{"compound": "TaNb₅", "space_group": "Cmmm", "method": "hybrid DFT (HSE06)", "volume [Å³ per atom]": 17.9}
{"compound": "TaVSi₂", "space_group": "P2/m", "method": "DFT (r2SCAN)", "volume [Å³ per atom]": 14.2}
{"compound": "SrAg₂SiS₃Se", "space_group": "P1", "method": "optPBE-vdW", "volume [Å³ per atom]": 23.4}
{"compound": "TaV₄", "space_group": "I4/m", "method": "hybrid DFT (HSE06)", "volume [Å³ per atom]": 14.2}